Relaxed structures from a DFT study of the ligand transfer F* + Sn(acac)2 → acac* + SnF(acac), which hands acac to a top Zr atom (originally bonded to 6 F) on β-ZrF4(100)

They can include metastable forms and reference structures, such as a clean host or a free molecule. Learned potentials proposed many of the starting structures, and made any amorphous part.

A slab (C10F128H14O4SnZr32), relaxed in r2SCAN+rVV10 with the first 54 atoms held:
189
Lattice="12.5928 0 0 3.1541 12.1914 0 0 0 32.5" pbc="T T F"
F 8.293 0.229 6.013
F 3.203 1.425 6
F 3.574 6.325 6.014
F 11.076 7.521 6
F 10.513 4.226 6.604
F 6.764 6.041 6.618
F 5.794 10.322 6.604
F 14.638 12.137 6.618
F 1.495 4.386 6.896
F 9.369 10.482 6.896
F 5.878 0.895 7.079
F 13.751 6.991 7.079
F 4.005 3.724 7.285
F 11.879 9.819 7.285
Zr 4.113 1.719 7.613
Zr 2.83 5.574 7.57
Zr 11.987 7.815 7.613
Zr 10.704 11.67 7.57
F 10.845 2.102 8.087
F 6.126 8.197 8.088
F 8.74 5.354 8.188
F 4.021 11.45 8.188
F 11.486 5.972 8.32
F 6.767 12.068 8.32
F 4.787 5.819 8.4
F 12.66 11.915 8.4
Zr 11.532 0.152 8.48
Zr 10.416 4.125 8.471
Zr 6.812 6.248 8.48
Zr 5.697 10.221 8.471
F 7.436 0.999 9.049
F 2.662 2.151 9
F 2.717 7.094 9.049
F 10.536 8.247 9.001
F 0.376 1.393 9.327
F 5.309 2.244 9.284
F 8.855 3.015 9.265
F 12.305 3.808 9.312
F 6.688 4.335 9.289
F 8.249 7.488 9.327
F 13.182 8.34 9.285
F 4.135 9.111 9.265
F 7.586 9.904 9.312
F 14.561 10.431 9.289
F 2.225 4.56 9.396
F 10.1 10.656 9.396
F 10.72 0.757 10.428
Zr 7.088 2.545 10.386
Zr 1.327 2.974 10.4
F 10.132 5.055 10.414
F 6.001 6.853 10.428
Zr 2.369 8.641 10.386
Zr 9.201 9.069 10.4
F 5.413 11.15 10.414
F 14.097 7.049 11.446
F 9.713 7.284 11.448
F 6.205 0.959 11.45
F 1.83 1.197 11.455
F 8.64 1.647 11.496
F 3.099 3.334 11.491
F 8.027 4.056 11.461
F 13.399 4.639 11.547
F 3.923 7.737 11.484
F 10.954 9.438 11.5
F 13.487 9.586 11.532
F 3.308 10.151 11.457
F 8.663 10.75 11.531
F 12.277 2.463 11.564
F 5.622 3.467 11.564
F 7.575 8.55 11.568
Zr 9.384 5.392 12.341
Zr 4.662 11.485 12.342
F 12.209 0.096 12.364
Zr 10.611 1.464 12.37
F 10.286 3.486 12.396
F 7.499 6.196 12.369
Zr 5.884 7.561 12.369
F 5.583 9.581 12.355
F 5.103 5.677 12.758
F 11.391 5.675 12.776
F 6.664 11.781 12.792
F 12.955 11.79 12.752
F 2.705 5.19 13.113
F 12.48 7.882 13.108
F 10.557 11.255 13.139
F 4.609 1.782 13.195
Zr 4.29 3.813 13.17
Zr 13.407 5.992 13.163
Zr 12.184 9.91 13.167
Zr 8.681 12.073 13.159
F 1.484 0.647 13.983
F 6.923 1.246 13.96
F 9.308 1.796 13.996
F 2.647 2.853 14.046
F 8.605 4.336 14.026
F 9.39 6.75 13.969
F 2.164 7.339 14.024
F 4.567 7.892 13.964
F 14.102 9.734 14.026
F 8.373 10.111 14.003
F 3.937 10.417 13.991
F 11.815 1.859 14.09
F 6.217 3.649 14.076
F 13.108 4.086 14.07
F 7.082 7.965 14.078
F 10.571 8.915 14.075
F 4.897 0.13 15.117
Zr 7.804 2.716 15.104
F 4.171 4.628 15.11
F 12.674 6.354 15.093
Zr 8.855 8.406 15.124
Zr 3.109 8.859 15.145
F 12.048 10.705 15.102
Zr 0.968 2.295 15.172
F 9.548 3.224 16.132
F 4.902 9.228 16.13
F 8.256 0.967 16.24
F 2.674 1.455 16.181
F 6.049 2.172 16.175
F 8.03 6.746 16.169
F 3.513 7.048 16.211
F 13.934 8.371 16.237
F 9.756 10.032 16.216
F 1.911 3.859 16.291
F 10.433 7.569 16.289
F 2.726 10.474 16.324
F 0.298 0.723 16.395
F 12.159 3.156 16.392
F 7.469 9.148 16.475
F 7.341 4.196 16.55
Zr 3.344 5.135 17.027
Zr 12.385 7.254 17.023
Zr 11.233 11.234 17.043
Zr 4.501 1.099 17.056
F 11.481 5.424 17.176
F 6.736 11.45 17.234
F 13.254 11.623 17.22
F 4.144 3.203 17.338
F 5.381 5.718 17.287
F 14.091 6.062 17.346
F 11.914 9.277 17.369
F 9.384 12.169 17.455
Zr 10.666 3.587 17.895
Zr 7.333 5.748 17.887
F 11.12 1.584 17.977
Zr 6.01 9.531 17.953
Zr 15.18 11.831 18.046
F 9.273 5.314 18.181
F 4.454 10.871 18.228
F 7.178 7.659 18.476
F 4.708 8.265 18.588
F 14.727 9.877 18.743
F 9.122 2.908 18.842
F 4.342 1.165 18.942
F 3.344 5.112 18.918
F 12.424 7.302 18.932
F 11.278 11.257 18.941
O 0.691 0.863 19.218
F 11.812 3.985 19.369
F 6.86 5.022 19.573
F 6.811 10.078 19.593
O 14.052 12.01 19.821
H 1.659 3.328 19.933
C 0.51 1.591 20.255
H 2.589 1.954 20.51
C 1.643 2.482 20.628
H 4.905 6.02 20.59
C 10.859 0.729 20.738
Sn 13.901 9.429 20.662
H 8.814 1.173 20.838
O 2.56 7.721 20.882
C 11.917 1.583 20.997
H 5.455 11.607 21.128
C 3.75 7.625 21.347
O 2.996 10.469 21.435
C 9.59 0.797 21.512
H 3.496 5.516 21.507
C 4.302 6.245 21.472
H 1.537 2.877 21.636
C 4.555 8.705 21.733
C 4.176 10.04 21.724
H 11.823 2.285 21.811
H 12.431 11.989 21.821
H 5.567 8.478 22.038
C 5.165 11.109 22.058
H 4.95 6.159 22.344
H 9.669 1.454 22.375
H 6.067 10.709 22.514
H 4.701 11.854 22.707

A slab (C10F128H14O4SnZr32), relaxed in r2SCAN+rVV10 with the first 54 atoms held:
189
Lattice="12.5928 0 0 3.1541 12.1914 0 0 0 32.5" pbc="T T F"
F 8.293 0.229 6.013
F 3.203 1.425 6
F 3.574 6.325 6.014
F 11.076 7.521 6
F 10.513 4.226 6.604
F 6.764 6.041 6.618
F 5.794 10.322 6.604
F 14.638 12.137 6.618
F 1.495 4.386 6.896
F 9.369 10.482 6.896
F 5.878 0.895 7.079
F 13.751 6.991 7.079
F 4.005 3.724 7.285
F 11.879 9.819 7.285
Zr 4.113 1.719 7.613
Zr 2.83 5.574 7.57
Zr 11.987 7.815 7.613
Zr 10.704 11.67 7.57
F 10.845 2.102 8.087
F 6.126 8.197 8.088
F 8.74 5.354 8.188
F 4.021 11.45 8.188
F 11.486 5.972 8.32
F 6.767 12.068 8.32
F 4.787 5.819 8.4
F 12.66 11.915 8.4
Zr 11.532 0.152 8.48
Zr 10.416 4.125 8.471
Zr 6.812 6.248 8.48
Zr 5.697 10.221 8.471
F 7.436 0.999 9.049
F 2.662 2.151 9
F 2.717 7.094 9.049
F 10.536 8.247 9.001
F 0.376 1.393 9.327
F 5.309 2.244 9.284
F 8.855 3.015 9.265
F 12.305 3.808 9.312
F 6.688 4.335 9.289
F 8.249 7.488 9.327
F 13.182 8.34 9.285
F 4.135 9.111 9.265
F 7.586 9.904 9.312
F 14.561 10.431 9.289
F 2.225 4.56 9.396
F 10.1 10.656 9.396
F 10.72 0.757 10.428
Zr 7.088 2.545 10.386
Zr 1.327 2.974 10.4
F 10.132 5.055 10.414
F 6.001 6.853 10.428
Zr 2.369 8.641 10.386
Zr 9.201 9.069 10.4
F 5.413 11.15 10.414
F 6.208 0.951 11.435
F 1.832 1.197 11.449
F 14.066 7.06 11.442
F 9.718 7.284 11.448
F 8.639 1.645 11.506
F 3.09 3.343 11.504
F 8.03 4.049 11.473
F 13.398 4.652 11.53
F 3.915 7.722 11.485
F 10.971 9.45 11.475
F 13.485 9.58 11.539
F 3.31 10.135 11.471
F 8.673 10.739 11.542
F 12.278 2.463 11.558
F 5.622 3.474 11.557
F 7.578 8.544 11.573
F 12.212 0.084 12.343
Zr 9.385 5.39 12.346
F 5.583 9.577 12.347
Zr 4.664 11.484 12.342
Zr 10.613 1.463 12.368
F 10.292 3.487 12.391
F 7.495 6.187 12.367
Zr 5.879 7.559 12.367
F 5.103 5.681 12.765
F 11.392 5.682 12.791
F 6.667 11.784 12.77
F 12.954 11.796 12.775
F 2.708 5.196 13.126
F 10.562 11.278 13.148
Zr 8.679 12.085 13.15
F 4.605 1.786 13.153
Zr 4.297 3.817 13.178
Zr 13.414 5.99 13.157
F 12.466 7.886 13.182
Zr 12.175 9.909 13.162
F 6.918 1.269 13.946
F 1.502 0.657 13.965
F 9.329 1.817 14.024
F 13.121 4.049 14.003
F 9.368 6.738 13.962
F 2.174 7.383 13.962
F 4.576 7.901 13.977
F 10.474 8.941 13.955
F 14.116 9.77 14.012
F 8.325 10.161 14.033
F 3.976 10.42 14.022
F 11.822 1.832 14.056
F 2.682 2.855 14.077
F 6.216 3.64 14.073
F 8.642 4.316 14.06
F 7.078 7.96 14.075
F 4.884 0.196 15.101
Zr 7.807 2.706 15.115
F 4.17 4.632 15.124
F 12.794 6.283 15.118
Zr 8.844 8.423 15.098
Zr 3.085 8.862 15.135
F 12.028 10.591 15.126
Zr 0.967 2.302 15.152
F 10.517 7.601 16.14
F 8.238 0.875 16.183
F 2.65 1.469 16.211
F 6.091 2.181 16.23
F 8.11 6.789 16.21
F 3.419 7.019 16.185
F 13.9 8.381 16.223
F 4.846 9.113 16.232
F 9.746 9.991 16.227
F 0.27 0.727 16.335
F 12.096 3.152 16.267
F 1.865 3.892 16.291
F 2.712 10.467 16.327
F 9.422 3.138 16.352
F 7.264 4.288 16.437
F 7.435 9.154 16.456
Zr 4.502 1.114 17.044
Zr 3.314 5.135 17.037
F 11.386 5.42 17.036
Zr 12.367 7.236 17.017
Zr 11.22 11.191 17.069
F 6.751 11.458 17.19
F 4.13 3.208 17.326
F 5.338 5.791 17.254
F 13.234 11.561 17.252
F 9.364 12.137 17.42
F 14.066 6.083 17.472
F 11.893 9.24 17.459
F 11.026 1.582 17.861
Zr 10.774 3.622 17.93
Zr 7.288 5.752 17.851
Zr 6.022 9.596 17.962
Zr 15.171 11.891 18.012
F 9.21 5.216 18.145
F 4.49 10.965 18.132
F 7.044 7.658 18.452
F 14.839 9.961 18.841
F 4.404 1.155 18.93
F 12.383 3.874 18.943
F 3.411 5.12 18.925
F 12.087 7.101 18.892
F 4.67 8.524 18.904
F 11.231 11.298 18.965
O 0.75 0.956 19.072
F 9.724 3.13 19.461
F 6.833 4.901 19.474
F 6.936 10.146 19.533
H 2.271 2.974 19.831
O 14.188 12.137 19.832
H 13.716 5.258 20.139
C 0.727 1.563 20.202
H 2.79 1.509 20.632
C 1.986 2.248 20.595
C 11.064 0.826 20.771
O 2.472 7.588 20.763
Sn 3.079 9.583 20.79
H 8.962 0.83 20.973
C 12.198 1.582 21.032
C 13.961 5.563 21.159
C 13.987 7.048 21.218
H 11.145 10.366 21.293
H 2.359 5.171 21.382
C 9.841 0.929 21.61
H 1.894 2.745 21.556
O 13.74 9.941 21.629
C 12.876 7.739 21.698
H 13.209 5.144 21.826
C 12.767 9.122 21.802
H 12.211 2.219 21.905
H 12.004 7.149 21.938
C 11.454 9.749 22.141
H 9.809 1.87 22.154
H 9.834 0.092 22.313
H 10.684 9.009 22.346
H 11.566 10.412 23.001
